Computed values

Task: estimate the TM result for a P_Pb center in macedonite (lead(II) titanate) (1 out of 8).
Answer: net spin magnetisation per cell 0.998 Bohr magnetons and maximum local spin moment 0.178 Bohr magnetons

Task: estimate the r²SCAN+D3(BJ) result for a Ta_V center (site 2 of 3) in pentavanadium octasulfide in C2/m (1 out of 10) (remark: doubtful: the cells may be in different spin or electronic states, so their differences needn't come from the stated change).
Answer: net spin magnetisation per cell 17.99 Bohr magnetons